CuGaSi2As4 [I-4], (102) surface by r²SCAN+rVV10 (remark: may be polar) -> specific surface energy 0.96 J/m²
HgAl2SnP4 [I-4], (100) surface by r²SCAN -> specific surface energy 0.84 J/m²
NaP2S6Sb(10-2) surface [P21] by r²SCAN -> specific surface energy 0.15 J/m²
Mg2Ga [Pnma], (013) surface by r²SCAN -> specific surface energy 0.74 J/m²
S2SiZn2(11-23) surface [R3m] by r²SCAN (remark: may be polar) -> specific surface energy 0.79 J/m²
β′-Mg9Si5(11-22) surface by r²SCAN -> specific surface energy 0.95 J/m²
Bi2Se3(111) surface [Fddd] by r²SCAN+rVV10 -> specific surface energy 0.33 J/m²
CuKO2(010) surface [Pmmm] by r²SCAN -> specific surface energy 0.42 J/m²
MgCN2 [R-3m], (01-12) surface by r²SCAN+rVV10 -> specific surface energy 0.69 J/m²
AgAuK4(101) surface [I422] by GGA-PBEsol -> specific surface energy 0.10 J/m²
ordered AlSb0.25As0.75(100) surface [Pmn21] by r²SCAN+rVV10 -> specific surface energy 0.82 J/m²
GeMnTi(20-21) surface [P-62m], without spin polarization by r²SCAN -> specific surface energy 2.30 J/m²